DFT results

compound	space group	case	functional	remark	result
amorphous SiO<sub>2</sub> film surface with an areal OH density of 4.1/nm²	-	inhibitor layer of 1,3-diisopropylimidazol-2-ylidene (bound by IiPr + H* → C9H17N2*), A = 1.45 nm² per cell	HSE06-D3(BJ)//r2SCAN+rVV10	r2SCAN+rVV10 missed its lab check on layers' densities and losses; one more molecule would fit; one patch of a glass that a learned potential made; the slab has a lower form	coverage-dependent reaction energy per added molecule (0 to 0.7 molecules per nm²) -2.54 eV; coverage-dependent reaction energy per added molecule (0.7 to 1.4 molecules per nm²) -1.74 eV
EtCOOH adsorbed on bare Co(0001)	-	coverage 1.19 per nm², intact	rev-vdW-DF2	the same calculation in r2SCAN+rVV10 missed its lab check	adsorption energy, defined as E(adsorbate/surface) − E(surface) − E(free adsorbate) -0.78 eV
GaSb	F-43m	slip by 1/2[1-10] on (111), in the shuffle set, with 10×10²⁰ free electrons per cm³	HSE06 on r2SCAN geometries	not checked against measurements; the cell has little or no gap	unstable stacking fault energy γ<sub>usf</sub> with relaxation only normal to the slip plane 768 mJ/m²
dissociation of adsorbed CHCHC into adsorbed CHC and CH on the Si-terminated Mo<sub>3</sub>Si(110) surface	-	-	harmonic transition-state theory on optB88-vdW//rev-vdW-DF2	the same calculation in rev-vdW-DF2 missed its lab check on barriers	log10 k<sub>fwd</sub> (s⁻¹) at 200 °C -3.8; log10 k<sub>fwd</sub> (s⁻¹) at 300 °C -0.7; log10 k<sub>fwd</sub> (s⁻¹) at 400 °C 1.4; log₁₀(k_−1/s⁻¹), reverse step, per site with θ = 1 for each reacting adsorbate, T = 300 °C 6.6
Si-substituted NiAl(100) (Al-terminated, one Al → Si, site depth 5.7 Å)	-	-	RPBE on rescaled rev-vdW-DF2 geometries	the same calculation in rev-vdW-DF2 missed its lab check on pure metals; the clean slab may be magnetic	Si-for-Al substitution energy vs. solid silicon and aluminum 0.39 eV
gaseous Ti(OMe)⁺	-	triplet, cation of: methoxotitanium	ωB97X-D3(BJ)	-	charge on the Ti atom from Hirshfeld population analysis (HPA) 1.02 e; sum of Hirshfeld atomic charges over the OCH3 ligand -0.02 e; Hirshfeld spin population ρ<sub>spin</sub>(Ti) 2.00; sum of Hirshfeld atomic spin populations over the methoxo ligand 0.00
the aqueous cleavage of the Y-O bond of Y(OH)F(H2O)-OY(OH)2(H2O) (a cluster model of Y2O3) by HF2⁻	-	3 further explicit waters, etchant at 1 mol/L, a path on which the metal first binds the new group	ωB97M-V/C-PCM//B3LYP-D4	this method missed its lab check; no saddle was found, so a constrained structure stands in for it; includes the metal's uptake of water; the metal may hold too few waters; forms with a further bridge, which can be much lower, were left out	free energy at 25 °C of the third activated complex (cleavage of the Y-O bond) with the separated reactants taken as zero -124.5 kJ mol⁻¹
4H-SiC	-	pair made of the carbon self-interstitial and aluminum incorporated on the silicon sublattice (C<sub>i</sub>–Al<sub>Si</sub>), 4H polytype, charge 0, spin 1/2, on the quasi-cubic site of Si, about Cs symmetry, nucleus: Si with 4 C at 1.85 to 1.90 Å, 4.54 Å from the atom with the most spin, mean of 2 alike	HSE06	rough, as it's sensitive to the k-mesh; the isotropic part lacks core polarization	²⁹Si HFC A<sub>xx</sub> (principal value of smallest magnitude) -11.4 MHz; intermediate-magnitude principal value of the ²⁹Si hyperfine tensor -11.5 MHz; largest-magnitude principal component of A(²⁹Si) -14.1 MHz